| formula | functional | activation energy for migration [eV] |
|---|---|---|
| oxygen migration along O–Si⁴⁺–O in amorphous SiO$_2$ (model B, site 60, Si–O–Si angles of 130° and 141°) | HSE06 (VASP, on relaxed structures, arrangements: 3, test path: True) | 2.45 |
| interfacial Si hopping in Si(110)/SiO$_2$ (model D, entry 28, path Si(0)-Ge-O, Ge in place of Si(+3), Si-Si = 2.34 Å, Si-O-Si = 139 deg) | HSE06 (VASP, on relaxed structures, arrangements: 3, test path: True) | 0.88 |
| Sb hopping along Si⁴⁺-O-Si⁴⁺ in amorphous SiO2, model A (across 1: Si-O-Si 119°) | r²SCAN (CP2K, relaxed, arrangements: 3, test path: True) | 0.21 |
| S migration along the Si⁰–Si²⁺–O path at the Si(001)/SiO$_2$ interface (model B, entry 45, Si–Si bond length 2.33 Å, Si–O–Si bond angle 149°) | HSE06 (VASP, on relaxed structures, fock grid: Normal, hybrid on mesh: True) | 2.72 |
| Si jump along O-Si⁴⁺-O around site 17 (Si-O-Si bond angles of 142° and 165°) in Si(001)/SiO$_2$ interface model A strained by -2.0% | r²SCAN (VASP, on a learned potential's structure) | 0.45 |
| B hop via Si2+–O–Si4+ (Si(001)/SiO$_2$ interface, model B, crossing 29, θ(Si–O–Si) = 160°) | r²SCAN (VASP, relaxed, arrangements: 3, mesh: 4, test path: True) | 0 |
| As migration along Si⁴⁺-O-Si⁴⁺ in amorphous SiO$_2$ (model A, across site 1, Si-O-Si angle 119°) | r²SCAN (CP2K, relaxed, mesh: 1, spin orbit: False) | 0.49 |
| P diffusion hop via O-Ge-O, with Ge on the Si⁴⁺ site, in SiO$_2$/Si(001) interface model A (around site 28, ∠Si-O-Si = 148° and 148°) | HSE06 (VASP, on a learned potential's structure, spin orbit: False) | 1.62 |